DFT results

Formula; Case; Theory; CBM depth below vacuum [eV]
SnGeO4; nanosheet, +1.6% uniaxial strain along a shortest lattice vector, other dimensions held; DFT (PBE); 5.76
ZrS2; sheet, on the lattice of SnS2; DFT (PBE); 5.25
MoSe2; nanosheet; DFT (r2SCAN); 4.07
ZrTiSn2S8; sheet, +1.5% biaxial strain in its plane; DFT (LDA); 6.60